DFT results

Q: What does PET-MAD, anharmonic (SCPH), on a structure that the potential relaxed and DFT didn't give for tetragonal Ca3BN3 in P4/mmm (temperature: 300)?
A: The lowest static frequency in the superlattice at 300 K by SCPH in a learned potential is 38 cm⁻¹, the static frequency of the softest mode that doubles the cell at 300 K by SCPH in a learned potential is 38 cm⁻¹, the anharmonicity σ, with zero-point motion, at 300 K by SCPH in a learned potential is 0.22, the vibrational free energy at 300 K by SCPH in a learned potential is 46.5 meV per atom, the temperature from which it is stable by SCPH in a learned potential is 0.0 K and the anharmonicity σ, without zero-point motion, at 300 K by SCPH in a learned potential is 0.20.